Calculated properties

Ba2OTe (space group P4/nmm) by r2SCAN for the defects, against the other code's G0W0 band edges → p-type doping limit above G0W0's valence-band top 0.93 eV, n-type doping limit below G0W0's conduction-band bottom -0.87 eV
SrGeTeO6 (space group P312) by r2SCAN for the defects, against the other code's G0W0 band edges → p-type doping limit above G0W0's valence-band top 2.61 eV